Computed values

Ru contact to InGaP2(110)
functional: r2SCAN
interfacial energy: 0.864 J m⁻²